At the learned potential, on a structure that it relaxed and DFT didn't level, a MnCo$_{5}$Al$_{4}$(110) slab (space group P4/mmm) (slab: large) shows an E$_{ads}$(N) from an ML potential on its own relaxed geometry without DFT relaxation of -1.31 eV, an E$_{ads}$(O) from an ML potential on its own relaxed geometry without DFT relaxation of -0.85 eV and a ΔE_N* − ΔE_O* (ML potential, geometry relaxed by the same potential and not by DFT) of -0.45 eV.
According to learned potential, on a structure that it relaxed and DFT didn't, the (001) surface of MnGa2 (space group P4/mmm) (slab: large) has an E$_{ads}$(N) from an ML potential on its own relaxed geometry without DFT relaxation of 0.84 eV, an E$_{ads}$(O) from an ML potential on its own relaxed geometry without DFT relaxation of 0.23 eV and a ΔE_N* − ΔE_O* (ML potential, geometry relaxed by the same potential and not by DFT) of 0.61 eV.